WMnFeAl [F-43m, No. 216], (110)-oriented surface, t_film = 4.1 Å | SOGGA | D(E) averaged from about 0.2 eV below to about 0.2 eV above EF 1.153 states/eV per atom | spin polarization ratio near the Fermi energy -17.30 % | maximum local spin moment 1.765 Bohr magnetons
Hf2WIrO8 [Cmmm, No. 65], neutral Va_O (next to 2 Hf and 1 Ir), supercell size: 24 atoms, reference: pure elements | GAM (remark: doubtful) | E_f 4.12 eV
ordered In0.75Al0.25As [Cm, No. 8], neutral Va_In (site 2 of 6), supercell of 48 atoms | DFT-r2SCAN | average outward displacement of the defect's nearest neighbors -0.289 Å | maximum host-atom displacement 0.371 Å
stannous oxide [Pca21, No. 29], two-dimensional (2D) nanosheet, 1 monolayer | HISS | E_vac − E_VBM 6.24 eV; vs observed: SnO (P4/nmm): ionisation energy 4.65 eV (film, p-type, measured in air, photoelectron spectroscopy in air)
Y6Rh4Zn3Au3 [Amm2] | HLE17 | D(E) averaged from about 0.4 eV below to about 0.4 eV above EF 0.640 states/eV per atom
Ta3NbV [C2/m] | SevenNet-0 (machine-learned potential) | volume 17.4 Å^3/atom
Y3AuAl3Si2 [P31m, No. 157], neutral Va_Al, supercell size: 54 atoms, reference: pure elements | DFT-r2SCAN | E_f 0.68 eV
Mg2Cr2O7 [C2/m] | HSEsol | conduction-band effective mass 1.93 m0